Calculated properties

aqueous [Fe(C10H12N2O8)(H2O)]⁻, pentagonal bipyramidal, sextet, ligand bound by 2 amine N and 4 carboxyl O; ligand, in any protonation state: ethylenediaminetetraacetate / B3LYP-D4/C-PCM with no outer waters (remark: a ligand is largely a radical, so the oxidation state is only formal) / shortest iron–carboxyl oxygen bond length: 1.985 Å / Fe–O(ligand carboxyl) bond length (max.): 2.110 Å / Fe-N(amino) bond length: 2.347 Å / bond length R(Fe–OH₂): 2.218 Å
aqueous [Fe(C3H2O4)2(H2O)2]⁻, octahedral, sextet, ligand bound by 4 carboxyl O; ligand, in any protonation state: malonate / B3LYP-D4/C-PCM with no outer waters / shortest iron–carboxyl oxygen bond length: 1.971 Å / Fe–O(ligand carboxyl) bond length (max.): 1.980 Å / bond length R(Fe–OH₂): 2.164 Å